1. O elimination from adsorbed IrO(chd), giving Ir(chd)* and O*, on Ir(100), chd: 1,3-cyclohexadiene: harmonic transition-state theory on rev-vdW-DF2 (remark: this method missed its lab check on barriers) log10 k_fwd (s⁻¹) at 200 °C 6.4, log10 k_fwd (s⁻¹) at 300 °C 7.5, log10 k_fwd (s⁻¹) at 400 °C 8.3, log10 of the backward rate constant in site⁻¹ s⁻¹ at 300 °C and unit coverages 5.2
2. O–P bond cleavage in adsorbed PO on Rh(100), leaving O* and P*: harmonic transition-state theory on r2SCAN+rVV10//rev-vdW-DF2 (remark: the same calculation in rev-vdW-DF2 missed its lab check on barriers) log10 k_fwd (s⁻¹) at 200 °C -4.3, log10 k_fwd (s⁻¹) at 300 °C -1.4, log10 k_fwd (s⁻¹) at 400 °C 0.7, log10 of the backward rate constant in site⁻¹ s⁻¹ at 300 °C and unit coverages -2.1
3. HCOOH* → COOH* + H* on Ru(0001) with 0.6 p-cymene molecules per nm² preadsorbed, 1.59 nm² cell, cymene: p-cymene: harmonic transition-state theory on RPBE//rev-vdW-DF2 log10 k_fwd (s⁻¹) at 200 °C 8.6, log10 k_fwd (s⁻¹) at 300 °C 9.2, log10 k_fwd (s⁻¹) at 400 °C 9.7, log10 of the backward rate constant in site⁻¹ s⁻¹ at 300 °C and unit coverages 3.1
4. the reaction CH3OH* + Cl* → CH3O* + HCl* on Mo(110) precovered with 8.9 Cl per nm², 1.12 nm² cell: harmonic transition-state theory on r2SCAN+rVV10//rev-vdW-DF2 (remark: the same calculation in rev-vdW-DF2 missed its lab check on clean surfaces' barriers; the saddle has no imaginary mode on a rigid slab) lg(k_f/s⁻¹) at 200 °C, site-normalised, unit coverages 3.0, lg(k_f/s⁻¹) at 300 °C, site-normalised, unit coverages 4.1, lg(k_f/s⁻¹) at 400 °C, site-normalised, unit coverages 4.9